Computed values

C8H6Br2CdN4 (space group Cmcm)
functional: DFT-HSE06
calculated band gap: 2.79 eV

In6Sn2Bi intermetallic (space group C2/c)
functional: DFT-r2SCAN
calculated band gap: 0.00 eV

Li2ErTmS4 (space group P2/m)
functional: DFT-HSE06
remark: 4f levels left out
calculated band gap: 2.94 eV

C14H34N4O4 (space group P-1)
functional: DFT-HSE06
calculated band gap: 7.12 eV

Na2LiNpBr6 (sodium lithium neptunium bromide) (space group R3)
functional: r2SCAN+rVV10
calculated band gap: 1.89 eV

KCuTeS3 (space group Cmcm)
functional: DFT-HSE06
calculated band gap: 0.39 eV

cerium oxyselenide (space group P-3m1)
functional: DFT-HSE06
calculated band gap: 2.61 eV

Mn2Co4GaSi (space group R-3m)
functional: DFT-r2SCAN
calculated band gap: 0.00 eV

K2Zn2Si8O19 (space group C2)
functional: DFT-HSE06
calculated band gap: 6.21 eV

C2H14Cl2CuN10O14 (space group P-1)
functional: DFT-HSE06
calculated band gap: 4.24 eV

Ni2Co3Te3O16 (space group Cm)
functional: DFT-HSE06
calculated band gap: 1.20 eV

Eu5Ta4O15 (europium tantalum oxide) (space group P-3m1)
functional: DFT-HSE06
calculated band gap: 1.22 eV

Y2PoO2 (space group I4/mmm)
functional: DFT-r2SCAN
calculated band gap: 1.07 eV

RbCrP2Se2S5 (space group C2)
functional: r2SCAN+rVV10
calculated band gap: 1.95 eV

Mg2HgS3 (magnesium mercury sulfide) (space group Fdd2)
functional: DFT-HSE06
calculated band gap: 2.75 eV

In2(SO4)3·5H2O (space group P-1)
functional: DFT-HSE06
calculated band gap: 6.33 eV